Relaxed structures from a DFT study of a neutral In atom on Ge's site in clean Ge(001)-2×1, strained by −3.0% in its plane

They can include metastable forms and reference structures, such as a clean host or a free molecule. Learned potentials proposed many of the starting structures, and made any amorphous part.

A slab (Ge111H16In), relaxed in r2SCAN+rVV10 with the first 32 atoms held:
128
Lattice="10.975 0 0 0 10.975 0 0 0 32.5" pbc="T T F"
H 3.304 0.56 6
H 8.791 0.56 6
H 4.928 2.184 6
H 10.415 2.184 6
H 0.56 3.304 6
H 6.047 3.304 6
H 2.184 4.928 6
H 7.671 4.928 6
H 3.304 6.047 6
H 8.791 6.047 6
H 4.928 7.671 6
H 10.415 7.671 6
H 0.56 8.791 6
H 6.047 8.791 6
H 2.184 10.415 6
H 7.671 10.415 6
Ge 4.116 1.372 7.026
Ge 9.603 1.372 7.026
Ge 1.372 4.116 7.026
Ge 6.859 4.116 7.026
Ge 4.116 6.859 7.026
Ge 9.603 6.859 7.026
Ge 1.372 9.603 7.026
Ge 6.859 9.603 7.026
Ge 0 0 8.47
Ge 5.487 0 8.47
Ge 2.744 2.744 8.47
Ge 8.231 2.744 8.47
Ge 0 5.487 8.47
Ge 5.487 5.487 8.47
Ge 2.744 8.231 8.47
Ge 8.231 8.231 8.47
Ge 1.372 1.371 9.903
Ge 6.859 1.372 9.911
Ge 4.116 4.116 9.911
Ge 9.603 4.115 9.903
Ge 1.371 6.859 9.911
Ge 6.86 6.86 9.903
Ge 4.115 9.604 9.903
Ge 9.604 9.603 9.911
Ge 2.744 0 11.345
Ge 0 2.743 11.342
Ge 8.231 5.487 11.344
Ge 5.487 8.232 11.342
Ge 8.231 0 11.357
Ge 5.488 2.744 11.36
Ge 2.744 5.487 11.357
Ge 0 8.231 11.36
Ge 4.109 1.367 12.794
Ge 9.609 1.377 12.791
Ge 1.366 4.109 12.79
Ge 6.865 4.123 12.795
Ge 4.122 6.866 12.79
Ge 9.597 6.852 12.795
Ge 1.379 9.608 12.794
Ge 6.853 9.598 12.791
Ge 0.005 0.005 14.24
Ge 2.729 2.733 14.242
Ge 8.248 2.758 14.239
Ge 5.491 5.497 14.241
Ge 10.972 5.478 14.241
Ge 2.758 8.242 14.242
Ge 8.215 8.217 14.239
Ge 5.482 10.97 14.24
Ge 1.365 1.369 15.707
Ge 6.864 1.38 15.652
Ge 4.106 4.118 15.657
Ge 9.611 4.118 15.711
Ge 1.381 6.857 15.657
Ge 6.852 6.857 15.711
Ge 4.122 9.606 15.707
Ge 9.598 9.595 15.652
Ge 8.231 0 17.087
Ge 5.49 2.755 17.089
Ge 2.744 5.487 17.113
Ge 10.972 8.221 17.089
Ge 2.744 0 17.166
Ge 0.003 2.743 17.181
Ge 8.231 5.487 17.17
Ge 5.485 8.232 17.181
Ge 9.573 1.339 18.572
Ge 4.143 1.407 18.558
Ge 1.397 4.14 18.595
Ge 6.833 4.094 18.575
Ge 4.091 6.835 18.595
Ge 9.629 6.881 18.575
Ge 1.344 9.568 18.558
Ge 6.89 9.636 18.572
Ge 5.503 0.034 20.016
Ge 8.165 2.679 20.03
Ge 2.827 2.802 20.042
Ge 2.661 8.172 20.042
Ge 8.297 8.296 20.03
Ge 10.959 10.941 20.016
Ge 5.503 5.492 20.051
Ge 10.96 5.483 20.051
Ge 1.399 1.374 21.337
Ge 4.087 9.601 21.337
Ge 9.54 4.076 21.384
Ge 6.923 6.9 21.384
Ge 6.828 1.35 21.582
Ge 4.168 4.152 21.584
Ge 1.32 6.822 21.584
Ge 9.635 9.625 21.582
Ge 2.743 0 22.8
Ge 0.017 2.727 22.757
Ge 5.47 8.249 22.757
Ge 8.232 0 23.05
Ge 2.744 5.487 23.04
Ge 5.486 2.738 23.098
In 8.232 5.488 23.139
Ge 0.002 8.236 23.098
Ge 1.338 4.003 24.344
Ge 4.15 6.971 24.344
Ge 3.903 1.451 24.413
Ge 9.606 1.509 24.383
Ge 1.585 9.522 24.414
Ge 6.858 9.465 24.384
Ge 6.86 3.842 24.796
Ge 9.604 7.132 24.797
Ge 0.745 0.674 25.202
Ge 4.744 10.3 25.202
Ge 10.27 4.931 25.29
Ge 6.193 6.043 25.289
Ge 2.307 2.441 26.063
Ge 3.182 8.533 26.063
Ge 8.772 3.055 26.189
Ge 7.691 7.919 26.189

A slab (Ge111H16In), relaxed in r2SCAN+rVV10 with the first 32 atoms held:
128
Lattice="10.975 0 0 0 10.975 0 0 0 32.5" pbc="T T F"
H 3.304 0.56 6
H 8.791 0.56 6
H 4.928 2.184 6
H 10.415 2.184 6
H 0.56 3.304 6
H 6.047 3.304 6
H 2.184 4.928 6
H 7.671 4.928 6
H 3.304 6.047 6
H 8.791 6.047 6
H 4.928 7.671 6
H 10.415 7.671 6
H 0.56 8.791 6
H 6.047 8.791 6
H 2.184 10.415 6
H 7.671 10.415 6
Ge 4.116 1.372 7.026
Ge 9.603 1.372 7.026
Ge 1.372 4.116 7.026
Ge 6.859 4.116 7.026
Ge 4.116 6.859 7.026
Ge 9.603 6.859 7.026
Ge 1.372 9.603 7.026
Ge 6.859 9.603 7.026
Ge 0 0 8.47
Ge 5.487 0 8.47
Ge 2.744 2.744 8.47
Ge 8.231 2.744 8.47
Ge 0 5.487 8.47
Ge 5.487 5.487 8.47
Ge 2.744 8.231 8.47
Ge 8.231 8.231 8.47
Ge 1.372 1.371 9.903
Ge 6.859 1.372 9.911
Ge 4.116 4.115 9.911
Ge 9.603 4.116 9.903
Ge 1.372 6.86 9.911
Ge 6.859 6.859 9.903
Ge 4.115 9.604 9.903
Ge 9.603 9.602 9.911
Ge 2.744 0 11.345
Ge 0.001 2.744 11.342
Ge 8.231 5.487 11.344
Ge 5.486 8.231 11.342
Ge 8.231 0 11.357
Ge 5.488 2.744 11.36
Ge 2.744 5.487 11.357
Ge -0.001 8.231 11.36
Ge 4.111 1.365 12.794
Ge 9.61 1.378 12.79
Ge 1.366 4.109 12.791
Ge 6.867 4.121 12.795
Ge 4.121 6.866 12.791
Ge 9.595 6.854 12.795
Ge 1.377 9.61 12.794
Ge 6.853 9.597 12.79
Ge 0.011 0.014 14.242
Ge 2.739 2.739 14.24
Ge 8.241 2.747 14.241
Ge 5.502 5.504 14.239
Ge 10.961 5.471 14.239
Ge 2.749 8.236 14.24
Ge 8.222 8.228 14.241
Ge 5.477 10.961 14.242
Ge 1.375 1.378 15.707
Ge 6.862 1.363 15.657
Ge 4.124 4.12 15.652
Ge 9.601 4.108 15.711
Ge 1.364 6.855 15.652
Ge 6.862 6.867 15.711
Ge 4.113 9.596 15.707
Ge 9.601 9.612 15.657
Ge 8.231 0 17.113
Ge 5.498 2.746 17.089
Ge 2.744 5.488 17.087
Ge 10.964 8.229 17.089
Ge 2.744 0 17.166
Ge 0.001 2.74 17.181
Ge 8.231 5.487 17.17
Ge 5.487 8.234 17.181
Ge 9.579 1.347 18.595
Ge 4.151 1.399 18.558
Ge 1.405 4.146 18.572
Ge 6.838 4.089 18.575
Ge 4.083 6.829 18.572
Ge 9.625 6.886 18.575
Ge 1.337 9.575 18.558
Ge 6.884 9.628 18.595
Ge 5.546 0.083 20.042
Ge 2.778 2.76 20.016
Ge 5.423 5.421 20.03
Ge 0.065 5.553 20.03
Ge 2.71 8.215 20.016
Ge 10.916 10.892 20.042
Ge 8.236 2.759 20.051
Ge 8.227 8.216 20.051
Ge 1.37 1.344 21.336
Ge 4.117 9.632 21.337
Ge 9.643 4.179 21.383
Ge 6.819 6.797 21.383
Ge 6.896 1.423 21.584
Ge 4.094 4.083 21.582
Ge 1.394 6.891 21.582
Ge 9.566 9.551 21.584
Ge 2.743 0 22.801
Ge 0.017 2.726 22.756
Ge 5.47 8.249 22.757
Ge 8.231 -0.001 23.039
Ge 2.744 5.487 23.05
Ge 5.482 2.742 23.098
In 8.231 5.488 23.138
Ge 0.006 8.232 23.098
Ge 9.715 1.406 24.344
Ge 6.748 9.568 24.344
Ge 4.197 1.158 24.415
Ge 1.235 4.112 24.382
Ge 4.253 6.861 24.383
Ge 1.291 9.816 24.414
Ge 6.586 4.116 24.796
Ge 9.877 6.858 24.796
Ge 2.069 1.998 25.201
Ge 3.419 8.975 25.202
Ge 8.788 3.449 25.289
Ge 7.676 7.525 25.289
Ge 0.302 0.438 26.063
Ge 5.186 10.536 26.063
Ge 10.665 4.945 26.188
Ge 5.799 6.028 26.188

A slab (Ge111H16In), relaxed in r2SCAN+rVV10 with the first 32 atoms held:
128
Lattice="10.975 0 0 0 10.975 0 0 0 32.5" pbc="T T F"
H 3.304 0.56 6
H 8.791 0.56 6
H 4.928 2.184 6
H 10.415 2.184 6
H 0.56 3.304 6
H 6.047 3.304 6
H 2.184 4.928 6
H 7.671 4.928 6
H 3.304 6.047 6
H 8.791 6.047 6
H 4.928 7.671 6
H 10.415 7.671 6
H 0.56 8.791 6
H 6.047 8.791 6
H 2.184 10.415 6
H 7.671 10.415 6
Ge 4.116 1.372 7.026
Ge 9.603 1.372 7.026
Ge 1.372 4.116 7.026
Ge 6.859 4.116 7.026
Ge 4.116 6.859 7.026
Ge 9.603 6.859 7.026
Ge 1.372 9.603 7.026
Ge 6.859 9.603 7.026
Ge 0 0 8.47
Ge 5.487 0 8.47
Ge 2.744 2.744 8.47
Ge 8.231 2.744 8.47
Ge 0 5.487 8.47
Ge 5.487 5.487 8.47
Ge 2.744 8.231 8.47
Ge 8.231 8.231 8.47
Ge 1.371 1.372 9.905
Ge 6.859 1.372 9.91
Ge 4.116 4.116 9.903
Ge 9.603 4.116 9.906
Ge 1.372 6.859 9.91
Ge 6.86 6.86 9.905
Ge 4.116 9.603 9.906
Ge 9.603 9.603 9.908
Ge 2.743 0 11.348
Ge 0 2.743 11.348
Ge 8.231 5.488 11.348
Ge 5.488 8.231 11.348
Ge 8.232 -0.001 11.355
Ge 5.484 2.748 11.351
Ge 2.748 5.484 11.351
Ge -0.001 8.232 11.355
Ge 4.109 1.375 12.79
Ge 9.606 1.374 12.794
Ge 1.375 4.109 12.79
Ge 6.857 4.122 12.791
Ge 4.122 6.857 12.791
Ge 9.6 6.858 12.794
Ge 1.374 9.606 12.794
Ge 6.858 9.6 12.794
Ge 0.003 0.003 14.245
Ge 5.485 0.007 14.23
Ge 8.23 2.751 14.234
Ge 0.007 5.485 14.23
Ge 5.493 5.493 14.248
Ge 2.751 8.231 14.234
Ge 8.223 8.223 14.247
Ge 2.732 2.732 14.251
Ge 1.364 1.363 15.713
Ge 6.858 1.377 15.669
Ge 4.113 4.113 15.671
Ge 9.609 4.119 15.671
Ge 1.376 6.859 15.669
Ge 6.86 6.859 15.712
Ge 4.119 9.609 15.671
Ge 9.601 9.601 15.675
Ge 8.227 0.002 17.118
Ge 5.486 2.743 17.119
Ge 10.948 2.747 17.148
Ge 2.742 5.486 17.119
Ge 8.26 5.484 17.145
Ge 0.002 8.228 17.118
Ge 5.484 8.259 17.144
Ge 2.747 10.948 17.148
Ge 4.115 1.372 18.559
Ge 9.573 1.356 18.592
Ge 1.371 4.114 18.559
Ge 6.868 4.108 18.555
Ge 4.109 6.867 18.553
Ge 9.626 6.879 18.592
Ge 1.357 9.573 18.592
Ge 6.879 9.626 18.592
Ge 5.495 0.025 20.04
Ge 2.754 2.754 19.986
Ge 0.025 5.494 20.039
Ge 5.521 5.522 19.956
Ge 10.949 10.949 20.039
Ge 8.167 2.699 20.056
Ge 2.7 8.167 20.055
Ge 8.293 8.294 20.061
Ge 1.376 1.379 21.373
Ge 9.583 4.102 21.399
Ge 6.881 6.884 21.376
Ge 4.1 9.585 21.399
Ge 6.826 1.35 21.594
In 4.154 4.153 21.599
Ge 1.352 6.824 21.594
Ge 9.631 9.63 21.58
Ge 2.75 0.017 22.823
Ge 0.015 2.755 22.824
Ge 8.213 5.479 22.831
Ge 5.477 8.217 22.832
Ge 0 8.231 23.074
Ge 8.234 10.973 23.076
Ge 5.541 2.692 23.195
Ge 2.694 5.54 23.195
Ge 9.559 1.534 24.437
Ge 9.452 6.891 24.434
Ge 6.897 9.448 24.437
Ge 1.534 9.556 24.437
Ge 3.984 1.38 24.484
Ge 1.386 3.981 24.487
Ge 7.041 4.056 24.499
Ge 4.059 7.039 24.499
Ge 0.699 0.696 25.256
Ge 10.246 4.779 25.325
Ge 6.189 6.186 25.29
Ge 4.781 10.239 25.322
Ge 2.36 2.354 26.132
Ge 7.867 7.861 26.11
Ge 8.619 3.098 26.171
Ge 3.098 8.615 26.172

A slab (Ge111H16In), relaxed in r2SCAN+rVV10 with the first 32 atoms held:
128
Lattice="10.975 0 0 0 10.975 0 0 0 32.5" pbc="T T F"
H 3.304 0.56 6
H 8.791 0.56 6
H 4.928 2.184 6
H 10.415 2.184 6
H 0.56 3.304 6
H 6.047 3.304 6
H 2.184 4.928 6
H 7.671 4.928 6
H 3.304 6.047 6
H 8.791 6.047 6
H 4.928 7.671 6
H 10.415 7.671 6
H 0.56 8.791 6
H 6.047 8.791 6
H 2.184 10.415 6
H 7.671 10.415 6
Ge 4.116 1.372 7.026
Ge 9.603 1.372 7.026
Ge 1.372 4.116 7.026
Ge 6.859 4.116 7.026
Ge 4.116 6.859 7.026
Ge 9.603 6.859 7.026
Ge 1.372 9.603 7.026
Ge 6.859 9.603 7.026
Ge 0 0 8.47
Ge 5.487 0 8.47
Ge 2.744 2.744 8.47
Ge 8.231 2.744 8.47
Ge 0 5.487 8.47
Ge 5.487 5.487 8.47
Ge 2.744 8.231 8.47
Ge 8.231 8.231 8.47
Ge 1.372 1.372 9.905
Ge 6.859 1.372 9.91
Ge 4.115 4.115 9.903
Ge 9.603 4.116 9.906
Ge 1.373 6.859 9.91
Ge 6.86 6.86 9.905
Ge 4.116 9.603 9.906
Ge 9.603 9.603 9.908
Ge 2.743 0 11.348
Ge 0 2.743 11.348
Ge 8.231 5.489 11.348
Ge 5.488 8.231 11.348
Ge 5.483 2.748 11.351
Ge 2.748 5.483 11.351
Ge -0.001 8.232 11.355
Ge 8.232 10.974 11.355
Ge 4.11 1.374 12.791
Ge 9.607 1.373 12.794
Ge 1.374 4.11 12.791
Ge 6.856 4.123 12.79
Ge 4.123 6.856 12.79
Ge 9.6 6.858 12.794
Ge 1.373 9.607 12.794
Ge 6.858 9.6 12.794
Ge 0.008 0.008 14.247
Ge 5.48 0.001 14.234
Ge 2.738 2.738 14.248
Ge 8.224 2.746 14.23
Ge 0.001 5.48 14.234
Ge 2.746 8.225 14.23
Ge 8.228 8.228 14.245
Ge 5.499 5.499 14.251
Ge 1.372 1.371 15.712
Ge 6.855 1.373 15.669
Ge 4.118 4.118 15.671
Ge 9.597 4.112 15.671
Ge 1.373 6.855 15.669
Ge 6.868 6.868 15.713
Ge 4.112 9.597 15.671
Ge 9.605 9.605 15.675
Ge 8.229 0.004 17.118
Ge 5.487 2.745 17.119
Ge 10.947 2.747 17.144
Ge 2.745 5.489 17.119
Ge 8.258 5.484 17.148
Ge 0.003 8.229 17.118
Ge 5.485 8.258 17.148
Ge 2.748 10.946 17.145
Ge 4.123 1.363 18.554
Ge 9.581 1.352 18.593
Ge 1.364 4.123 18.553
Ge 6.86 4.116 18.559
Ge 4.117 6.86 18.56
Ge 9.633 6.874 18.593
Ge 1.352 9.58 18.592
Ge 6.875 9.633 18.592
Ge 2.71 2.711 19.955
Ge 8.206 2.736 20.039
Ge 5.478 5.477 19.986
Ge 2.736 8.206 20.039
Ge 8.258 8.258 20.039
Ge 5.532 0.064 20.055
Ge 0.064 5.531 20.055
Ge 10.914 10.913 20.061
Ge 1.347 1.352 21.375
Ge 9.619 4.132 21.399
Ge 6.851 6.856 21.373
Ge 4.128 9.624 21.399
Ge 6.881 1.405 21.594
In 4.079 4.076 21.599
Ge 1.407 6.878 21.594
Ge 9.577 9.575 21.58
Ge 2.751 0.02 22.83
Ge 0.013 2.754 22.83
Ge 8.214 5.481 22.824
Ge 5.474 8.216 22.824
Ge 0.001 8.231 23.075
Ge 8.233 10.972 23.076
Ge 5.539 2.689 23.196
Ge 2.692 5.535 23.195
Ge 9.758 1.334 24.436
Ge 9.653 6.695 24.439
Ge 6.698 9.645 24.436
Ge 1.342 9.754 24.433
Ge 4.176 1.189 24.5
Ge 1.192 4.169 24.497
Ge 6.852 4.246 24.485
Ge 4.25 6.843 24.487
Ge 2.046 2.039 25.291
Ge 8.968 3.449 25.325
Ge 7.536 7.53 25.256
Ge 3.454 8.959 25.324
Ge 0.37 0.363 26.109
Ge 5.877 5.87 26.133
Ge 10.594 5.131 26.172
Ge 5.136 10.586 26.171

A slab (Ge111H16In), relaxed in r2SCAN+rVV10 with the first 32 atoms held:
128
Lattice="10.975 0 0 0 10.975 0 0 0 32.5" pbc="T T F"
H 3.304 0.56 6
H 8.791 0.56 6
H 4.928 2.184 6
H 10.415 2.184 6
H 0.56 3.304 6
H 6.047 3.304 6
H 2.184 4.928 6
H 7.671 4.928 6
H 3.304 6.047 6
H 8.791 6.047 6
H 4.928 7.671 6
H 10.415 7.671 6
H 0.56 8.791 6
H 6.047 8.791 6
H 2.184 10.415 6
H 7.671 10.415 6
Ge 4.116 1.372 7.026
Ge 9.603 1.372 7.026
Ge 1.372 4.116 7.026
Ge 6.859 4.116 7.026
Ge 4.116 6.859 7.026
Ge 9.603 6.859 7.026
Ge 1.372 9.603 7.026
Ge 6.859 9.603 7.026
Ge 0 0 8.47
Ge 5.487 0 8.47
Ge 2.744 2.744 8.47
Ge 8.231 2.744 8.47
Ge 0 5.487 8.47
Ge 5.487 5.487 8.47
Ge 2.744 8.231 8.47
Ge 8.231 8.231 8.47
Ge 1.372 1.372 9.901
Ge 6.859 1.372 9.911
Ge 4.115 4.115 9.911
Ge 9.602 4.116 9.904
Ge 1.372 6.859 9.911
Ge 6.86 6.86 9.899
Ge 4.116 9.603 9.904
Ge 9.604 9.604 9.911
Ge 2.742 0 11.343
Ge 0 2.742 11.343
Ge 8.229 5.491 11.342
Ge 5.491 8.229 11.342
Ge 8.232 0 11.359
Ge 5.487 2.743 11.36
Ge 2.743 5.487 11.36
Ge 0 8.232 11.359
Ge 4.106 1.365 12.793
Ge 9.609 1.379 12.794
Ge 1.365 4.107 12.793
Ge 6.862 4.127 12.79
Ge 4.127 6.862 12.79
Ge 9.594 6.856 12.792
Ge 1.379 9.61 12.794
Ge 6.856 9.594 12.792
Ge 0.005 0.006 14.242
Ge 2.731 2.731 14.246
Ge 8.244 2.766 14.234
Ge 5.49 5.491 14.249
Ge 10.963 5.479 14.235
Ge 2.766 8.244 14.234
Ge 8.22 8.22 14.248
Ge 5.479 10.963 14.235
Ge 6.856 1.384 15.635
Ge 1.383 6.857 15.635
Ge 1.367 1.367 15.712
Ge 4.108 4.109 15.67
Ge 9.601 4.126 15.712
Ge 6.854 6.855 15.713
Ge 4.126 9.601 15.712
Ge 9.602 9.603 15.664
Ge 8.218 0.02 17.078
Ge 5.49 2.732 17.101
Ge 2.731 5.49 17.101
Ge 0.019 8.219 17.078
Ge 10.972 2.748 17.171
Ge 8.224 5.489 17.185
Ge 5.489 8.225 17.185
Ge 2.748 10.972 17.171
Ge 4.139 1.39 18.588
Ge 9.562 1.358 18.569
Ge 1.39 4.139 18.588
Ge 6.813 4.091 18.584
Ge 4.09 6.813 18.583
Ge 9.639 6.901 18.561
Ge 1.358 9.562 18.568
Ge 6.901 9.639 18.561
Ge 8.157 2.689 20.045
Ge 2.791 2.79 20.05
Ge 5.45 5.451 20.049
Ge 10.971 5.506 20.037
Ge 2.689 8.157 20.044
Ge 8.342 8.343 19.994
Ge 5.505 10.972 20.037
Ge 10.962 10.962 19.991
Ge 1.369 1.37 21.331
Ge 9.568 4.092 21.389
Ge 4.089 9.571 21.389
In 6.924 6.927 21.515
Ge 9.655 9.654 21.543
Ge 6.822 1.339 21.58
Ge 4.128 4.127 21.575
Ge 1.34 6.821 21.58
Ge 2.713 0.009 22.78
Ge 0.008 2.717 22.778
Ge 8.248 -0.001 23.044
Ge 8.341 5.376 23.038
Ge 0 8.246 23.044
Ge 5.372 8.345 23.038
Ge 5.486 2.74 23.069
Ge 2.741 5.485 23.069
Ge 3.957 1.367 24.37
Ge 9.547 1.538 24.412
Ge 1.369 3.955 24.37
Ge 1.538 9.543 24.414
Ge 9.518 6.965 24.544
Ge 6.969 9.515 24.544
Ge 6.996 3.976 24.553
Ge 3.98 6.993 24.551
Ge 0.697 0.694 25.192
Ge 6.148 6.144 25.238
Ge 10.28 4.836 25.321
Ge 4.838 10.276 25.317
Ge 2.364 2.362 26.042
Ge 7.813 7.811 26.138
Ge 8.643 3.049 26.207
Ge 3.053 8.638 26.207

A slab (Ge111H16In), relaxed in r2SCAN+rVV10 with the first 32 atoms held:
128
Lattice="10.975 0 0 0 10.975 0 0 0 32.5" pbc="T T F"
H 3.304 0.56 6
H 8.791 0.56 6
H 4.928 2.184 6
H 10.415 2.184 6
H 0.56 3.304 6
H 6.047 3.304 6
H 2.184 4.928 6
H 7.671 4.928 6
H 3.304 6.047 6
H 8.791 6.047 6
H 4.928 7.671 6
H 10.415 7.671 6
H 0.56 8.791 6
H 6.047 8.791 6
H 2.184 10.415 6
H 7.671 10.415 6
Ge 4.116 1.372 7.026
Ge 9.603 1.372 7.026
Ge 1.372 4.116 7.026
Ge 6.859 4.116 7.026
Ge 4.116 6.859 7.026
Ge 9.603 6.859 7.026
Ge 1.372 9.603 7.026
Ge 6.859 9.603 7.026
Ge 0 0 8.47
Ge 5.487 0 8.47
Ge 2.744 2.744 8.47
Ge 8.231 2.744 8.47
Ge 0 5.487 8.47
Ge 5.487 5.487 8.47
Ge 2.744 8.231 8.47
Ge 8.231 8.231 8.47
Ge 1.372 1.372 9.901
Ge 6.86 1.372 9.911
Ge 4.115 4.115 9.911
Ge 9.603 4.116 9.904
Ge 1.372 6.86 9.911
Ge 6.859 6.859 9.899
Ge 4.116 9.603 9.904
Ge 9.603 9.603 9.911
Ge 2.743 0.002 11.343
Ge 0.001 2.743 11.343
Ge 8.227 5.49 11.342
Ge 5.49 8.227 11.342
Ge 8.232 0 11.36
Ge 5.487 2.743 11.359
Ge 2.743 5.487 11.359
Ge 0 8.232 11.36
Ge 4.109 1.365 12.794
Ge 9.612 1.378 12.793
Ge 1.365 4.109 12.794
Ge 6.863 4.125 12.792
Ge 4.124 6.863 12.792
Ge 9.591 6.857 12.79
Ge 1.378 9.612 12.793
Ge 6.856 9.591 12.79
Ge 0.012 0.012 14.246
Ge 2.738 2.738 14.242
Ge 8.24 2.755 14.235
Ge 5.498 5.499 14.248
Ge 10.952 5.475 14.234
Ge 2.755 8.24 14.235
Ge 8.228 8.228 14.249
Ge 5.475 10.952 14.234
Ge 6.862 1.36 15.635
Ge 1.359 6.862 15.635
Ge 1.377 1.377 15.712
Ge 4.116 4.117 15.664
Ge 9.593 4.117 15.712
Ge 6.864 6.864 15.713
Ge 4.117 9.593 15.712
Ge 9.61 9.611 15.67
Ge 8.229 0.013 17.101
Ge 5.5 2.724 17.078
Ge 2.723 5.501 17.078
Ge 0.011 8.229 17.101
Ge 10.971 2.747 17.171
Ge 8.23 5.494 17.185
Ge 5.494 8.23 17.185
Ge 2.747 10.97 17.171
Ge 4.156 1.385 18.568
Ge 9.58 1.354 18.589
Ge 6.817 4.08 18.56
Ge 1.385 4.157 18.568
Ge 4.079 6.818 18.561
Ge 9.628 6.906 18.584
Ge 1.353 9.58 18.587
Ge 6.906 9.628 18.584
Ge 5.561 0.055 20.045
Ge 8.213 2.748 20.038
Ge 2.756 2.757 19.991
Ge 5.376 5.376 19.994
Ge 0.054 5.561 20.045
Ge 2.746 8.214 20.037
Ge 8.268 8.269 20.049
Ge 10.928 10.928 20.05
Ge 1.372 1.376 21.332
Ge 9.626 4.151 21.389
Ge 4.147 9.631 21.389
Ge 4.065 4.063 21.543
In 6.791 6.795 21.514
Ge 6.899 1.403 21.58
Ge 1.405 6.897 21.579
Ge 9.592 9.59 21.575
Ge 2.735 0.032 22.78
Ge 0.026 2.737 22.778
Ge 5.474 2.743 23.044
Ge 8.343 5.38 23.039
Ge 2.745 5.471 23.043
Ge 5.373 8.346 23.037
Ge 8.235 0.002 23.069
Ge 0.004 8.232 23.07
Ge 4.178 1.204 24.415
Ge 9.763 1.375 24.37
Ge 1.207 4.17 24.411
Ge 1.377 9.761 24.37
Ge 6.754 4.201 24.544
Ge 4.203 6.749 24.544
Ge 6.728 9.736 24.549
Ge 9.745 6.722 24.555
Ge 2.054 2.048 25.195
Ge 7.575 7.568 25.238
Ge 8.883 3.44 25.321
Ge 3.443 8.88 25.317
Ge 0.384 0.381 26.042
Ge 5.907 5.904 26.139
Ge 10.673 5.074 26.208
Ge 5.082 10.664 26.206

A slab (Ge111H16In), relaxed in r2SCAN+rVV10 with the first 32 atoms held:
128
Lattice="10.975 0 0 0 10.975 0 0 0 32.5" pbc="T T F"
H 3.304 0.56 6
H 8.791 0.56 6
H 4.928 2.184 6
H 10.415 2.184 6
H 0.56 3.304 6
H 6.047 3.304 6
H 2.184 4.928 6
H 7.671 4.928 6
H 3.304 6.047 6
H 8.791 6.047 6
H 4.928 7.671 6
H 10.415 7.671 6
H 0.56 8.791 6
H 6.047 8.791 6
H 2.184 10.415 6
H 7.671 10.415 6
Ge 4.116 1.372 7.026
Ge 9.603 1.372 7.026
Ge 1.372 4.116 7.026
Ge 6.859 4.116 7.026
Ge 4.116 6.859 7.026
Ge 9.603 6.859 7.026
Ge 1.372 9.603 7.026
Ge 6.859 9.603 7.026
Ge 0 0 8.47
Ge 5.487 0 8.47
Ge 2.744 2.744 8.47
Ge 8.231 2.744 8.47
Ge 0 5.487 8.47
Ge 5.487 5.487 8.47
Ge 2.744 8.231 8.47
Ge 8.231 8.231 8.47
Ge 1.37 1.371 9.905
Ge 6.857 1.377 9.908
Ge 4.121 4.114 9.908
Ge 9.598 4.118 9.902
Ge 1.373 6.86 9.911
Ge 6.861 6.855 9.902
Ge 4.114 9.602 9.905
Ge 9.605 9.604 9.911
Ge 10.965 2.743 11.34
Ge 5.486 8.222 11.34
Ge 2.742 10.974 11.35
Ge 8.234 0.01 11.352
Ge 5.486 2.742 11.365
Ge 2.754 5.49 11.352
Ge 8.232 5.488 11.354
Ge 0.001 8.232 11.361
Ge 4.106 1.363 12.801
Ge 9.603 1.382 12.803
Ge 1.367 4.112 12.766
Ge 6.864 4.12 12.802
Ge 4.125 6.861 12.802
Ge 9.602 6.858 12.801
Ge 1.377 9.608 12.804
Ge 6.856 9.599 12.766
Ge 2.708 2.736 14.228
Ge 0.019 5.48 14.228
Ge 8.219 8.244 14.228
Ge 5.485 10.946 14.227
Ge 0.003 0.008 14.254
Ge 8.239 2.757 14.262
Ge 5.495 5.491 14.26
Ge 2.757 8.24 14.257
Ge 6.839 1.356 15.648
Ge 4.089 4.096 15.646
Ge 1.366 1.369 15.721
Ge 9.629 4.14 15.692
Ge 1.377 6.862 15.679
Ge 6.877 6.876 15.691
Ge 4.123 9.603 15.721
Ge 9.598 9.604 15.676
Ge 8.22 0.008 17.115
Ge 5.44 2.704 17.06
Ge 2.751 5.48 17.119
Ge 8.286 5.542 17.123
Ge 0.017 8.251 17.129
Ge 10.965 2.749 17.182
Ge 5.495 8.219 17.182
Ge 2.738 10.966 17.19
Ge 9.577 1.344 18.596
Ge 4.126 1.389 18.578
Ge 1.394 4.136 18.594
In 6.847 4.1 18.625
Ge 4.092 6.835 18.603
Ge 9.639 6.902 18.579
Ge 1.361 9.583 18.605
Ge 6.882 9.623 18.592
Ge 5.505 0.021 20.037
Ge 0.004 5.497 20.038
Ge 2.803 2.805 20.051
Ge 2.689 8.168 20.072
Ge 8.28 8.282 20.052
Ge 10.958 10.959 20.055
Ge 8.232 2.607 20.168
Ge 5.409 5.54 20.17
Ge 1.372 1.418 21.397
Ge 9.608 4.083 21.431
Ge 4.101 9.592 21.397
Ge 6.852 6.942 21.452
Ge 6.846 1.29 21.632
Ge 4.104 4.146 21.632
Ge 1.342 6.809 21.595
Ge 9.626 9.618 21.591
Ge 2.723 0.008 22.804
Ge 8.214 5.489 22.82
Ge 0.036 2.776 22.902
Ge 5.487 8.306 22.919
Ge 5.484 2.724 23.07
Ge 2.718 5.472 23.129
Ge 10.972 8.215 23.073
Ge 8.243 10.936 23.128
Ge 3.995 1.348 24.414
Ge 6.993 4.066 24.429
Ge 9.485 6.838 24.434
Ge 1.517 9.562 24.419
Ge 9.554 1.525 24.466
Ge 4.048 7.022 24.468
Ge 1.48 3.94 24.561
Ge 6.987 9.432 24.577
Ge 0.694 0.691 25.278
Ge 10.307 4.738 25.302
Ge 6.165 6.172 25.267
Ge 4.848 10.239 25.298
Ge 8.574 3.115 26.126
Ge 3.094 8.623 26.132
Ge 2.441 2.278 26.157
Ge 7.905 7.748 26.157
